{"formula": "InGaZnO4 (amorphous, low density, 5.24 g/cm³)", "case": "In atom (bonded to 5 O; 3.43 Å from the defect) at interstitial H (charge +1; as a hydroxyl; nearest metals In at 2.4 Å, In at 2.6 Å, Ga at 2.9 Å, Ga at 3.0 Å and Zn at 3.2 Å)", "xc": "r²SCAN", "remark": "such values missed their lab check, which had only other elements; a learned potential made the glass", "QCC C_Q for In-115 [MHz]": -134, "electric-field-gradient (EFG) asymmetry η": 0.85}